| Compound | System | Functional | Remark | Result |
|---|---|---|---|---|
| bare Ru(0001) | reaction [C4H9S]* + CoCp(CO)2 → [C4H9S]Co(C5H5)(CO)* + CO (CoCp(CO)2 = dicarbonyl(cyclopentadienyl)cobalt) at a full inhibitor layer of butanethiol (bound by BuSH → C4H9S* + ½ H2; 5.7 per nm²), less one molecule per cell,, 1.57 nm² cell | r2SCAN+rVV10 | not checked against measurements; a spectator ligand has slipped on or left its metal; other bonds change too | reaction energy from the separated reactants to the separated products 0.35 eV |
| a-SiO2 (4.1 OH/nm²) | reaction [CHO2]* + Hf(NMe2)4 → NMe2* + [CHO2]Hf(NMe2)3 (Hf(NMe2)4 = tetrakis(dimethylamido)hafnium) at a full inhibitor layer of HCOOH (bound by HCOOH + OH* → CHO2* + H2O; 4.1 per nm²), less one molecule per cell,, cell footprint 1.45 nm² | ωB97M-V//r2SCAN+rVV10 | not checked against measurements; one patch of a glass that a learned potential made; the slab has a lower form | energy change of reaction from isolated reactants to adsorbed products -1.70 eV; reaction energy from the separated reactants to the separated products -1.04 eV |
| H elimination from adsorbed cyclo[CH2CH2CH2CH2CH2] to adsorbed cyclo[CH2CH2CH2CH2CH] plus adsorbed H on the Si-terminated Mo3Si(110) surface | - | optB88-vdW//rev-vdW-DF2 | not checked against measurements | ΔE_r (each adsorbed species calculated separately) 0.22 eV |
| *CH3C(C)CH2 + *O → *CH3C(C)CH + *OH on Mo(110) | - | rev-vdW-DF2 | not checked against measurements | ΔE_r (each adsorbed species calculated separately) 0.60 eV |
| reaction AlH2(iPr-amd)* → AlH(iPr-amd)* + H* on Cu(111) | iPr-amd: N,N'-diisopropylacetamidinate | RPBE//rev-vdW-DF2 | this method puts whole depositions too far uphill | ΔE_r (each adsorbed species calculated separately) -0.18 eV |
| the reaction Al(CH3)3* + RuCl2(CO)3* → Al(CH3)3Cl* + RuCl(CO)3* on Al-terminated RuAl(100) | - | rev-vdW-DF2 | this method puts whole depositions too far uphill; an adsorbate has partly split | ΔE_r (each adsorbed species calculated separately) -0.69 eV |
| Cu2O(100) with 5.6 bridging OH per nm² (a model of copper's native oxide) | reaction O-H* + Ru(dmpd)2 → O-Ru(dmpd)* + Hdmpd (Ru(dmpd)2 = bis(2,4-dimethylpentadienyl)ruthenium), 1.43 nm² cell | rev-vdW-DF2//r2SCAN+rVV10 | not checked against measurements | energy change of reaction from isolated reactants to adsorbed products -0.16 eV; reaction energy from the separated reactants to the separated products 0.74 eV; energy of desorption of the volatile product 0.91 eV |
| GaN(0001), with three F for every four top Ga atoms | etch step *GaF2 + *N + HF(g) + H2O(g) → *GaF2-F + *N-H + H2O(g) (HF splitting its H-F bond over GaF2 and N, with H2O as the proton's relay), simulation cell with a 1.05 nm² cross-section parallel to the surface | r2SCAN+rVV10 | not checked against measurements; other bonds change too; the polar slab has an unscreened field | reaction energy from the separated reactants to the separated products -0.97 eV |